DFT results

When tetragonal Sc₂NiGa [P4/mmm] is calculated with DFT-r2SCAN (remark: doubtful: differences from other cells or methods may come from unequal k-meshes, smearings or other settings), the compression modulus is 99 GPa.